Simulation summary

1. alpha-quartz SiO2 (P3_221), S substituting for O neighboring Al substituting for Si, charge +2, spin 1/2, about C1 symmetry, nucleus: Al with 4 O at 1.66 to 1.92 Å and 1 Si at 2.62 Å, part of the defect, 3.57 Å from the atom with the most spin: HSE (remark: the isotropic part lacks core polarization) isotropic component of the aluminum-27 hyperfine interaction -1.25 MHz, axial part b of the aluminum-27 hyperfine interaction (A∥ = A_iso + 2b) 0.50 MHz
2. monoclinic HfO2 (P21/c), As on O's site, threefold O site, charge +1, As relaxed off the site, like an interstitial beside a vacancy, no free-carrier scattering, averaged over directions: HSE06 (partly with r2SCAN force constants) + T-matrix and Boltzmann transport (remark: the same calculation in r2SCAN missed its lab check on dopants that give free carriers; the defect's scattering is probably a little low; the host's anharmonic force constants fit less well than usual) κL at 300 K with 1 × 10¹⁷ defects/cm³ 13.0 W/m-K, phononic thermal conductivity at 300 K with 1 × 10¹⁸ defects per cubic centimeter 13.0 W/m-K, lattice thermal conductivity κl (300 K, 1e19 defects/cm³) 12.4 W/m-K, lattice thermal conductivity κL (300 K, 1e20 defects/cm³) 9.36 W/m-K, lattice thermal conductivity at 300 K for a defect concentration of 1 × 10²¹ cm⁻³ 4.52 W/m-K
3. amorphous GaZnO_x (Ga/Zn = 2/1), O atom (bonded to 2 Ga and 1 Zn; 3.78 Å from the defect) at interstitial H (charge -1; as H on metal; nearest metals Ga at 1.5 Å, Ga at 3.3 Å, Zn at 3.3 Å, Ga at 3.3 Å and Ga at 3.4 Å): HSE06 on r2SCAN geometries (remark: such values missed their lab check; a learned potential made the glass; usually not the lowest form at this charge; includes a lasting rearrangement of the glass) nuclear quadrupole coupling constant C_Q of ¹⁷O 4.75 MHz
4. clean (111) surface of iridium, band of the Ir-C stretch of CH2 bonded to C and Ir (one mode per cell) at the reacting site after the step ZnEt2 → ZnEt* + Et*, 1.0 nm² cell: r2SCAN+rVV10 (remark: noisy force constants; the product may have lower forms) Cartesian spring constant between the bonded atoms along the internuclear axis 6.4 eV/Å²